a shorted capacitor of wurtzite Al0.67Sc0.33N (0001) between Mo(110) electrodes, 8 cation planes thick, ordered alloy with zigzag chains of the rarer cation, at +1% biaxial strain, bcc Mo strained to fit the film, abrupt single-domain model / TASK on r²SCAN+rVV10 geometries (remark: the same calculation in HSE06 missed its lab check) / electron barrier (interface that the polarization points away from) 1.25 eV / electron barrier (interface that the polarization points toward) 1.59 eV / hole barrier (interface that the polarization points away from) 2.51 eV / hole barrier (interface that the polarization points toward) 2.17 eV